Computed values

* aqueous-phase [TiCl3(H2O)3]+, octahedral structure, 2S + 1 = 1: ωB97M-V/SMD//B3LYP-D4 with no outer waters Ti–Cl Wiberg bond index 1.04, lowest Ti–O(H2O) WBI 0.36, maximum Ti–OH₂ Wiberg bond index 0.37